DFT results

Task: estimate the r2SCAN+rVV10 result for the reaction Nb-O + H2 → Nb-H + H-O of one molecule with one Nb-O bond in non-crystalline Nb2O5 (at one 1.88 Å bond picked for a low transition state and for a low product, with the attacked Nb bonded to 5 O, and the leaving O to 2 Nb at an angle of 99° to the bond, before the molecule comes) (remark: a learned potential made the glass).
Answer: Bader charge of the attacked Nb 2.70 e and Bader charge of the leaving O -1.07 e